DFT results

## Mn(110) (space group I-43m), 2 Mn termination above 2 Mn and Mn
r²SCAN results
E_surf: 1.60 J/m^2

## BiZrO4 (space group P-1), (010) surface, ending in half a plane of O over half a plane of O and Bi
r²SCAN results
E_surf: 0.82 J/m^2

## BaFe₂(P₂O₇)₂(100) (space group P-1), O termination above a half layer of Ba and P
r²SCAN+U results
E_surf: 0.56 J/m^2

## V₂Pd₃(001) (space group I4/mmm), Pd termination above V
r²SCAN results
E_surf: 1.31 J/m^2

## AgRuO₃(10-14) (space group R-3), Ag termination above RuO
r²SCAN results
E_surf: 0.82 J/m^2

## SrYBS4 (space group P21/m), (110) surface, ending in B over half a plane of S and 2 S
r²SCAN results
E_surf: 0.32 J/m^2

## Li₃As(10-11) (space group P6₃/mmc), Li termination above 2 Li
r²SCAN results
E_surf: 0.67 J/m^2

## scheelite SrWO₄(101), Sr termination above O
r²SCAN results
E_surf: 0.66 J/m^2

## BaBiO₂I(110) (space group Cmcm), Ba termination above I
r²SCAN results
E_surf: 0.53 J/m^2

## La₃MgBi₅(10-11) (space group P6₃/mcm), a half layer of LaBi termination above Bi
r²SCAN+rVV10 results
E_surf: 0.83 J/m^2

## Sr₃Co(CN)₃(0001) (space group P6₃/m), Sr3Co(CN)3 termination above Sr3Co(CN)3
r²SCAN results
E_surf: 0.71 J/m^2

## Ca6Sb3P (space group P21/c), (10-1) surface, ending in Ca over Ca and Ca
r²SCAN+rVV10 results
E_surf: 0.70 J/m^2

## Sc₆GeS₅(010) (space group C2/m), Sc₂S₂ termination above Sc₂GeS
r²SCAN results
E_surf: 1.11 J/m^2

## NiAsSe(210) (space group P2₁3), a half layer of Ni termination above AsSe
r²SCAN results
E_surf: 0.70 J/m^2

## Ba₂WO₅(100) (space group Pnma), BaO₂ (out of BaWO₂) termination above O, W (out of BaWO₂) and BaO
r²SCAN results
E_surf: 0.60 J/m^2

## Y₂ScN₃(103) (space group Immm), Y₂ScN₃ termination above Y₂ScN₃
r²SCAN results
E_surf: 1.12 J/m^2

## melilite-type Ba₂ZnGe₂OS₆(201), S termination above S, S and Ge
r²SCAN results
E_surf: 0.49 J/m^2

## YB₂C₂(101) (space group P4/mbm), a half layer of Y termination above BC
r²SCAN results
E_surf: 1.92 J/m^2

## Sc₆GeTe₅(010) (space group C2/m), Te termination above Te and 2 Sc
r²SCAN results
E_surf: 0.64 J/m^2

## Y4CuTe2Se (space group P2/m), (111) surface, ending in Y over Y and CuTe2Se
r²SCAN+rVV10 results
E_surf: 0.77 J/m^2

## MgCrO₄(110) (space group C2/m), a half layer of O termination above a half layer of O and Cr
r²SCAN results
E_surf: 0.42 J/m^2

## HfPtAl(10-10) (space group P-62c), Hf termination above Hf and 2 Pt
r²SCAN results
E_surf: 2.25 J/m^2

## Nd₂Ni₂In(100) (space group P4/mbm), Nd termination above Ni
r²SCAN results
E_surf: 1.26 J/m^2

## Ba₂FeSbS₅(011) (space group Pnma), BaS termination above SbS₂
r²SCAN+rVV10 results
E_surf: 0.39 J/m^2